In3Ni on amorphous Al2O3 by r2SCAN with HSE06 band edges (remark: a learned potential made the glass; doubtful) => Φ$_{Bp}$ 4.343 eV
orthorhombic BaMgF$_4$(010)/hexagonal CaIn$_2$P$_2$(10$\bar{1}$0) junction by r2SCAN+rVV10 with HSE06 band edges => E$_v$(BaMgF$_4$) - E$_v$(CaIn$_2$P$_2$) -7.60 eV, E$_c$(BaMgF$_4$) - E$_c$(CaIn$_2$P$_2$) 0.73 eV